Computed values

- Sc₄NiRh₂Zn (R3̄m, rhombohedral): r2SCAN average net Bader charge per Sc atom 1.53 e, average net Bader charge per Ni atom -1.29 e, average net Bader charge per Rh atom -1.98 e, average net Bader charge per Zn atom -0.87 e